RuAuCd2H2 (P4/mmm) | r2SCAN meta-GGA | formation energy: 0.0 eV per atom